Computed values

1. rhombohedral MnCo4In3 (R-3m), (0001) biaxial strain, ε = +1.5%: HSE06 calculated E_gap 0.00 eV
2. rhombohedral Rh2RuAl4 (R3m), under biaxial strain of +2% in the (0001) plane, other dimensions fixed: HISS (remark: doubtful: the average over energy may be far from the value at the Fermi level itself, and can even change the other way) electronic DOS in a window of about ±0.2 eV centered on the Fermi energy 0.461 states/eV per atom